Simulation summary

ZnGaN₂ (No. 33) | r²SCAN | mass per unit volume: 5.85 g/cm^3 | energy relative to competing phases: 310 meV atom⁻¹ | cohesive energy: 3.50 eV/atom | N(E_F): 0.54 per eV per atom
In2SnO4 (P21/c) | r²SCAN+rVV10 | mass per unit volume: 6.52 g/cm^3 | energy relative to competing phases: 40 meV atom⁻¹ | cohesive energy: 4.62 eV/atom
YNbO₃ (No. 1) | r²SCAN | mass per unit volume: 5.92 g/cm^3 | energy relative to competing phases: -24 meV atom⁻¹ | cohesive energy: 7.12 eV/atom
LaMg₂GaO₅ (No. 63) | r²SCAN | mass per unit volume: 5.57 g/cm^3 | energy relative to competing phases: 118 meV atom⁻¹ | cohesive energy: 5.56 eV/atom
potassium monoferrite (KFeO₂) (No. 9) | r²SCAN | mass per unit volume: 2.66 g/cm^3 | energy relative to competing phases: 51 meV atom⁻¹ | cohesive energy: 4.55 eV/atom
Ba₂OsC₂ (No. 36) | r²SCAN | mass per unit volume: 7.02 g/cm^3 | energy relative to competing phases: 62 meV atom⁻¹ | cohesive energy: 5.51 eV/atom | N(E_F): 0.29 per eV per atom
Mg₂IrO₄ (No. 12) | r²SCAN | mass per unit volume: 7.25 g/cm^3 | energy relative to competing phases: 47 meV atom⁻¹ | cohesive energy: 5.19 eV/atom | N(E_F): 0.22 per eV per atom
CoPd₂TlH (No. 47) | r²SCAN | mass per unit volume: 12.03 g/cm^3 | energy relative to competing phases: 182 meV atom⁻¹ | cohesive energy: 3.48 eV/atom | N(E_F): 0.23 per eV per atom
Rb₄Ge₃SiTe₆ (No. 4), NM calculation | r²SCAN+rVV10 | mass per unit volume: 4.39 g/cm^3 | cohesive energy: 3.04 eV/atom
NiSi₂S₅ (No. 12) | r²SCAN+rVV10 | mass per unit volume: 2.76 g/cm^3 | energy relative to competing phases: 58 meV atom⁻¹ | cohesive energy: 4.38 eV/atom
Ti2SnO5 (P-3) | r²SCAN+rVV10 | mass per unit volume: 4.62 g/cm^3 | energy relative to competing phases: 45 meV atom⁻¹ | cohesive energy: 6.30 eV/atom
ScInHfS₅ (No. 8) | r²SCAN+rVV10 | mass per unit volume: 4.60 g/cm^3 | energy relative to competing phases: 73 meV atom⁻¹ | cohesive energy: 5.15 eV/atom
Sr₅Bi₆NiO₁₂Cl₆ (No. 38) | r²SCAN+rVV10 | mass per unit volume: 6.23 g/cm^3 | energy relative to competing phases: 29 meV atom⁻¹ | cohesive energy: 4.52 eV/atom
MnFeVO₅ (No. 62) | r²SCAN+U | mass per unit volume: 3.82 g/cm^3 | energy relative to competing phases: 53 meV atom⁻¹
VCoPd (No. 107), NM calculation | r²SCAN | mass per unit volume: 9.39 g/cm^3 | cohesive energy: 4.54 eV/atom | N(E_F): 0.611 per eV per atom
SrCaSc₂O₅ (No. 11) | r²SCAN | mass per unit volume: 4.21 g/cm^3 | energy relative to competing phases: 40 meV atom⁻¹ | cohesive energy: 6.42 eV/atom
BaZnPtTe₃ (No. 10) | r²SCAN | mass per unit volume: 7.15 g/cm^3 | energy relative to competing phases: 91 meV atom⁻¹ | cohesive energy: 3.62 eV/atom
HfAlC (No. 143) | GGA-PBEsol | mass per unit volume: 8.75 g/cm^3 | N(E_F): 0.12 per eV per atom
Ra₅Pb₂Te₄ (No. 166) | optB86b-vdW | mass per unit volume: 6.99 g/cm^3 | energy relative to competing phases: 8 meV atom⁻¹ | N(E_F): 0.08 per eV per atom
Mo3PN4 (R3m) | r²SCAN+rVV10 | mass per unit volume: 7.45 g/cm^3 | energy relative to competing phases: 9 meV atom⁻¹ | cohesive energy: 5.72 eV/atom | N(E_F): 0.29 per eV per atom
BaCa₂O₃ (No. 51) | r²SCAN | mass per unit volume: 4.47 g/cm^3 | cohesive energy: 5.43 eV/atom
RbNdNb₂O₆ (No. 2), NM calculation | r²SCAN | mass per unit volume: 5.07 g/cm^3 | N(E_F): 0.144 per eV per atom
Zr₂OSe₃ (No. 62) | r²SCAN+rVV10 | mass per unit volume: 5.87 g/cm^3 | energy relative to competing phases: 75 meV atom⁻¹ | cohesive energy: 5.87 eV/atom
LaVAl₂ (No. 194) | r²SCAN | mass per unit volume: 4.81 g/cm^3 | energy relative to competing phases: 81 meV atom⁻¹ | cohesive energy: 4.31 eV/atom | N(E_F): 0.66 per eV per atom